crystal, space group, system, theory, remark, result
AgSn4Sb5, "I4/mmm, No. 139", "neutral antimony vacancy (next to 4 Ag and 2 Sn), pure-element reservoirs, 50-atom supercell", HSE06 hybrid DFT, doubtful: it includes the strain energy of another functional's geometry, formation enthalpy -0.09 eV
YbMgSn, P31m, "In substituting for Sn (next to 3 Mg and 6 Yb), 1 in 9", r2SCAN meta-GGA, doubtful, substitutional energy 0.58 eV
Rb2Ag2ZrSe2Te2, C2, "neutral Se vacancy, 36-atom cell, from the pure elements", HSE06 hybrid DFT, -, formation enthalpy 3.46 eV
thenardite-type cadmium orthosilicate(001) surface, -, d_slab = 8.9 Å, HSE06 hybrid DFT, -, calculated smallest valence-to-conduction band gap at the same k-point 2.822 eV
LaAg4Zn, F-43m, "Ni substituting for Ag, 1 in 16", HSE06 hybrid DFT, -, N(E) within ~0.4 eV of E_F 0.424 states/eV per atom
RbIF, "Fmmm, No. 69", -, HSE06 hybrid DFT, -, atomic volume 31.2 A^3/atom
Mg3CdZn4O8, P3m1, -, CAM-B3LYP, -, calculated widest band gap in the vicinity of the Fermi level 5.134 eV; calculated energy gap between occupied and unoccupied states 5.134 eV
Au5Cu, -, "(010) film, about 8 Å thick ({11-20} on the underlying hexagonal axes), with Pd for the outermost Au", optPBE-vdW, -, workfunction 5.09 eV
Ba2ZnAl7, "P-4m2, No. 115", "potassium atom occupying a barium lattice site, substituted fraction x = 1/8", vdW-DF-cx, doubtful: it includes the strain energy of another functional's geometry, substitutional energy 1.81 eV
yttrium tetraboride (YB4), "P4/mbm, No. 127", "molybdenum atom occupying an yttrium lattice site, substituted fraction x = 1/8", HSE06 hybrid DFT, -, N(E) within ~0.4 eV of E_F 0.124 states/eV per atom
Ca3C3Cl2, "Cmcm, No. 63", "scandium atom occupying a calcium lattice site (8-fold site), substituted fraction x = 1/12", HSE06 hybrid DFT, doubtful, calculated widest band gap in the vicinity of the Fermi level 0.976 eV
CaCoSb2, "P4/nmm, No. 129", "manganese atom occupying a cobalt lattice site, substituted fraction x = 1/8", PBEsol+DMFT, -, maximum long-time d-shell magnetic moment in the paramagnetic phase 3.391 Bohr magnetons; instantaneous d-shell moment (maximum over sites) 3.563 Bohr magnetons
rhombohedral perovskite LaNiO3, -, "calcium atom occupying a nickel lattice site, substituted fraction x = 1/8", r2SCAN meta-GGA, -, N(E) within ~0.4 eV of E_F 0.063 states/eV per atom; degree of spin polarisation around E_F 70.96 %; M_tot per cell 6 Bohr magnetons; largest single-site spin moment (m_max) 1.390 Bohr magnetons
In4Se3S, -, sheet, r2SCAN meta-GGA, doubtful: the cell and its end members may not have kept one structure, mixing energy relative to isostructural InSe and InS sheets 2.726 meV per atom
CsPbAs, "R3m, No. 160", -, HSE06 hybrid DFT, -, shortest interatomic contact 2.848 angstrom
CdSn3Zn2O6, "Pm, No. 6", "neutral tin vacancy (site 1 of 3), 24-atom host supercell", rVV10, -, calculated widest band gap in the vicinity of the Fermi level 0.479 eV; calculated energy gap between occupied and unoccupied states 0.479 eV
L12 Pt3Ag, -, -, LDA+SOC, -, N(E) within ~0.4 eV of E_F 0.954 states/eV per atom
A15 Mo3Si, Pm-3n, "Cd substituting for Si, 25% Cd", PBEsol+DMFT, -, maximum long-time d-shell magnetic moment in the paramagnetic phase 0.081 Bohr magnetons; instantaneous d-shell moment (maximum over sites) 1.750 Bohr magnetons
Bi2Sb4Te9, "P3m1, No. 156", "neutral antimony vacancy (site 4 of 4), 45-atom host supercell", TASK, -, calculated widest band gap in the vicinity of the Fermi level 0.708 eV; calculated energy gap between occupied and unoccupied states 0.000 eV
CoPtPdNi5, P4/mmm, -, OFR2, -, net magnetization 0.75 μ_B/atom
stannite-type copper cadmium tin selenide, -, "aluminum atom occupying a tin lattice site, substituted fraction x = 1/4", r2SCAN+D3(BJ)-ATM, -, substitutional energy -1.29 eV
ordered Hf1.75Ti0.25TaFe, "C2/m, No. 12", -, MACE-MPA-0 (machine-learned potential), -, formation energy -0.06 eV atom⁻¹
LaTiAlGe2, "I-4m2, No. 119", -, r2SCAN meta-GGA, -, a-axis length 4.109 angstrom; lattice parameter c 12.03 angstrom
Sc2PTe2, "R-3m, No. 166", -, rVV10, -, calculated band gap 0.00 eV